Calculated properties

- wurtzite GaN [P63mc], Tc on Ga's site, net spin 2 μB at charge +2 and 1 μB at charge +1: DD-r2SCAN (remark: such values missed their lab check) relaxation energy in charge state +2, from the equilibrium geometry of charge state +1 0.54 eV, mean number of phonons emitted (Huang–Rhys factor) on relaxing in charge state +2 from the charge +1 geometry 11, effective phonon frequency ħΩ for charge state +2 in the +2/+1 configuration coordinate diagram 43 meV, relaxation energy in charge state +1, from the equilibrium geometry of charge state +2 0.54 eV, mean number of phonons emitted (Huang–Rhys factor) on relaxing in charge state +1 from the charge +2 geometry 11, effective phonon frequency ħΩ for charge state +1 in the +2/+1 configuration coordinate diagram 42 meV